{"formula": "(10-10)-oriented Ta2NbN3 surface", "sg": "P-62c, no. 190", "case": "4.5 Å film", "xc": "PET-MAD-S 1.6 (machine-learned potential)", "surface energy per unit area [J/m²]": 3.12}